Computed values

N substituting for C (NC) in hexagonal HfZrCS in P-6m2 (1/8 substitution) was studied in SOGGA, where its mean density of states in a window of roughly ±0.4 eV centred on E_F equals 0.246 states/eV per atom.

A neutral Sc vacancy (site 2 of 3) in Sc3MoN4 in P2/c (32-atom cell, from the pure elements) was studied in DFT-LDA (remark: doubtful: it includes the strain energy of another functional's geometry), where its E_f equals 6.25 eV.

A (11-20) slab of LiSn3BiTe5 (ca. 9 Å thick, in the ordered crystal's own setting) was studied in HSE03, where its calculated E_g (direct) equals 0.865 eV.

Within HISS, Bi substituting for Sn (BiSn) in tetragonal ScPt9Sn2 in P4/mmm (1/4 substitution) is found to have a mean density of states in a window of roughly ±0.4 eV centred on E_F of 0.323 states/eV per atom.

Within DFT (PBEsol), a (100)-oriented surface of tetragonal Ir3Ni in I4/mmm (9.4 Å slab) is found to have a work function of 5.52 eV.

In the lab, undoped LaTa3O9 (perovskite) shows a band gap of 3.87 eV. Within HSE06 hybrid DFT, the neutral O vacancy (VO) (site 4 of 6) in orthorhombic LaTa3O9 in Pnma (simulation box of 52 atoms) is found to have a calculated largest E_g near the Fermi energy of 3.141 eV and a calculated energy gap between occupied and unoccupied states of 0.842 eV.

Within r2SCAN meta-GGA, monoclinic Rb2BaSn2Se4 in C2/m (remark: doubtful) is found to have a hole effective mass m_h* harmonically averaged over directions of 0.683 m_e.

A (0001)-oriented surface of rhombohedral Y2Pt6P in R-3m (22.7 Å slab) was studied in HSE03 (remark: doubtful: it includes the strain energy of another functional's geometry), where its specific surface energy equals 0.97 J/m².

Within r²SCAN+SOC, Si substituting for C in Yb2CN2O2 in P-3m1 (1 in 4) (remark: doubtful: it includes the strain energy of another functional's geometry) is found to have a substitution energy E_sub of 1.94 eV.

orthorhombic Be8Hf3Zr in Fmmm was studied in PET-OMAD-S (machine-learned potential), where its VRH shear modulus G equals 82.07 GPa, its Young's modulus (Voigt–Reuss–Hill average) equals 198.4 GPa, its highest Γ-point phonon frequency of the simulation cell equals 604.4 1/cm, its E_mix (ref. Be2Hf and Be2Zr, both P6/mmm) equals 0.669 meV/atom, its Poisson's ratio (Voigt–Reuss–Hill average) equals 0.209 and its longitudinal wave speed c_L in a polycrystal equals 5.470 km s⁻¹.

Within DFT (PBEsol), a neutral Se antisite on the Sn site (SeSn) (site 1 of 3) in monoclinic Sn3Ge5Se2Te6 in Cm (relative to the pure elements, supercell of 48 atoms) is found to have an E_f of 1.28 eV.

A (110)-oriented surface of tetragonal Na2HgSe2 in I4/mmm (9.0 Å slab) was studied in HSE06 hybrid DFT, where its calculated VBM–CBM gap equals 2.33 eV.

Within r²SCAN+rVV10, a (100)-oriented surface of tetragonal Ta2NbSi2 in P4/mbm (13.4 Å slab) is found to have a work function of 4.52 eV.

The (010) surface of ZrTi2WN2 in Amm2 (13.8 Å film) was studied in r2SCAN meta-GGA, where its mean density of states in a window of roughly ±0.2 eV centred on E_F equals 0.672 states/eV per atom.

A (010)-oriented surface of monoclinic Ti2VN3 in P21/m (8.8 Å slab) was studied in r2SCAN meta-GGA, where its work function equals 3.21 eV.

Within r2SCAN meta-GGA, a neutral Se antisite on the Pb site (SePb) (next to 6 Se) in tetragonal Pb3Sn2SSe4 in I4/mmm (simulation box of 30 atoms) (remark: doubtful: the cell, or its vacuum, may be too small for this result) is found to have a mean radial displacement of the defect's first coordination shell (positive outward) of -0.031 Å.